Computed values

Formula; Space group; System; Functional; Remark; Result
(0001) face of beta-Si3N4 bearing 6.0 NH2 and 6.0 NH species per square nanometre; -; "C atom (in C3H7Cl2Si; bonded to 3 H and C) of the adsorbed product of the step N-H* + Si(nPr)Cl3 → N-Si(nPr)Cl2* + HCl, coverage = 0.67/nm2"; HSE06 ΔSCF on r²SCAN+rVV10 geometries; "its lab check passed, but had no case like this; the product may have lower forms"; carbon 1s ionisation energy referred to the adsorbate-free surface's vacuum level after calibration against a single measured line 289.21 eV
TiSi; Pnma; slip by [010] on (001), between atomic planes 1.28 Å apart, axes b < c < a; LDA on r²SCAN geometries; not checked against measurements; unstable stacking energy, atoms relaxed only perpendicular to the fault plane 3293 mJ/m²
an antiparallel bilayer of HfSe2 sliding from AbC AcB to AbC BaC stacking; -; at -2% biaxial strain, sites lettered from the bottom, anions in capitals; r²SCAN+rVV10; not checked against measurements; "in-plane lattice parameter a constrained to the monolayer value with the stated strain applied 3.673 Å; change in the electrostatic potential offset (upper vacuum plateau minus lower) -142.1 mV; 2D switchable OOP polarization (half the absolute change in dipole moment per area) 0.629 pC/m; interlayer BE 17.39 meV/Å²; sliding barrier ΔE 12.56 meV per unit cell; energy barrier per unit area for interlayer sliding 1.075 meV/Å²"
bcc Mo; -; V_Mo, at the energy minimum of the migration path; DFT-PBEsol; this method missed its lab check; diagonal component of the isotropic elastic dipole tensor, P11 = P22 = P33 (positive for lattice expansion) -10.1 eV
a free-standing (101) film of 6 cation layers cut from tetragonal (P42/nmc) HfO2; -; indexed on a 3.6 × 3.6 × 5.2 Å cell, bare, doped with 1 N for O and 1 F for O per 45 Å² cell, dopants in the second cation layer; r²SCAN on r²SCAN+rVV10 geometries; "not checked against measurements; includes the doped film's leaving its phase"; "solution energy (taking up HF and NH3 and giving off H2O) 0.736 eV per N; change in the vacuum level difference across the slab relative to the undoped slab (surface closer to the dopants minus surface farther away) -2.39 eV"
antipolar Pbca-ZrO2 with 12.5% of the host cations replaced by carbon; -; zero external stress, random alloy modelled by one Zr28C4O64 SQS; r²SCAN+rVV10; not checked against measurements; ΔE relative to the monoclinic phase 48.4 meV per formula unit
InGaZnO4; P2/m, #10; Li_Zn-F_O associate, ordered cation arrangement, most stable geometry at each charge q; DFT-HSE06; not checked against measurements; "ΔE^f (q = 0, hydrostatic, ΔV/V0 = -1.5%) -32 meV; ΔE^f (q = 0, hydrostatic, ΔV/V0 = +1.5%) 19 meV; formation energy at -2% (001) biaxial strain relative to the unstrained crystal, q = 0 58 meV; formation energy at +2% (001) biaxial strain relative to the unstrained crystal, q = 0 -68 meV; strain-induced shift in formation energy for charge state q = 0, uniaxial stress along [100], ε = -1% 12 meV; strain-induced shift in formation energy for charge state q = 0, uniaxial stress along [100], ε = +1% -14 meV"
the gas-phase reaction SiH3(NMe2) → SiH2(NMe2) + H; -; -; PBE0-D3(BJ); -; "d(Si-H) to the leaving ligand in the reactant 1.497 Å; total Mayer-Wiberg bond order to the leaving ligand 0.89; compliance-based force constant of the bond that breaks 265 N/m; net Bader charge on the leaving group in the reactant -0.69 e; electronic dissociation energy to frozen fragments 370 kJ/mol"
c-Si; -; F_i-V_Si associate, most stable configuration of each charge state; DFT-HSE06; "the spin is unsure; it may have changed its form; a charge isn't stable at this strain"; strain-induced change in formation energy of the defect in charge state -1 with the Fermi level at the valence band maximum, most favourable orientation, (001) biaxial strain of -2% -283 meV
gaseous WH2Cl2; -; name: dichlorodihydridotungsten; CCSD(T)//ωB97X-D3(BJ); not checked against measurements; "IP_vert 8.41 eV; adiabatic ionization energy 8.14 eV; vertical electron affinity (VEA) 1.42 eV; adiabatic electron affinity (AEA) 1.83 eV; VDE (anion) 2.21 eV"
gas-phase dissociative ionization e⁻ + Cu(nacnac)(NH3) → Cu(nacnac) + NH3⁺ + 2 e⁻; -; nacnac: N,N'-dimethyl-2,4-pentanediiminato; B2GP-PLYP-D3(BJ)//ωB97X-D3(BJ); not checked against measurements; thermochemical threshold at 0 K 10.77 eV
wurtzite Ga0.75Sc0.25N with 8.33% B on the cation sublattice; -; zero pressure, single Ga32Sc12B4N48 SQS realization, uniform (no nucleation or domain walls) switching through the layered hexagonal structure; DFT (LDA); -; ferroelectric polarization Ps along c, half of the total reversal 2P_s 128.7 μC/cm²
clean TiN(100) surface; -; ordered monolayer of the alkyne C6H10 (R-C≡CH → RCC* + ½ H2, R = butyl); rev-vdW-DF2; "not checked against measurements; a small difference, which magnifies errors"; "reaction energy ΔEr per molecule inserted into the monolayer (from 3.20 to 3.74 molecules/nm², negative if downhill) -0.5 eV; reaction energy ΔEr per molecule inserted into the monolayer (from 3.74 to 4.48 molecules/nm², negative if downhill) -0.1 eV"
the reaction CH3C(CH)NCH* → CH2C(CH)NCH* + H* on Si-terminated CoSi2(111); -; -; rev-vdW-DF2; -; "stretched C-H bond length in the TS geometry (bond breaking) 1.58 Å; modulus of the imaginary harmonic frequency of the transition structure on a rigid slab 843 cm^-1; net adsorbate charge at the transition state from Bader analysis -2.12 e; ZPVE correction to the forward barrier height -0.18 eV"
4H-SiC; P6_3mc, #186; Ni_i, total spin moment of 1 μB in the +1 charge state and 0 μB in the 0 charge state; DD-r²SCAN; such values missed their lab check; "vertical emission energy for recombination of a conduction band electron with the defect in charge state +1 2.23 eV; vertical electron photoionization energy of the defect in charge state 0 3.06 eV; vertical optical emission energy, defect to valence band, charge 0 before capture 0.44 eV; vertical excitation energy from the VBM to the defect level, initial charge state +1 1.27 eV"
wurtzite AlN with Sc on 8.33% of the cation sites; -; (0001) film at +2% biaxial strain, one quasi-random Al44Sc4N48 cell, uniform polarization reversal through the layered hexagonal structure; DFT-PBEsol; "the same calculation in r2SCAN+rVV10 missed its lab check; real films switch at far lower fields"; "intrinsic Ec from the steepest slope of the path (forward) 21.8 MV/cm; Ec (intrinsic, max. path slope, backward) 21.9 MV/cm"